Calculated properties

- ordered Cd0.4Zn0.6S0.4Se0.6 (Imm2, no. 44), +1.5% biaxial (001) strain at constant perpendicular cell length: r2SCAN+D4 energy difference ΔE with respect to the unstrained lattice 4.394 meV per atom, mean in-plane stress (negative in compression) 1.945 GPa